low-density amorphous InGaZnO4 (4.75 g/cm³), Ga atom (bonded to 4 O; 3.05 Å from the defect) at an O vacancy holding one H (charge +1; as H on metal; the missing O was bonded to 2 Ga and 1 Zn; nearest metals Zn at 2.0 Å, Ga at 2.5 Å, Ga at 3.3 Å, In at 3.6 Å and In at 3.7 Å) / r2SCAN meta-GGA (remark: not checked against measurements; a learned potential made the glass; includes a lasting rearrangement of the glass; without the cell's charged background, about 0.2 eV higher per unit of positive charge; with the core hole its sign may differ) / initial-state Ga 1s binding-energy shift (relative to its element's mean in the defect-free film): 0.03 eV / initial-state Ga 1s binding-energy shift (relative to the same atom without the defect): -0.35 eV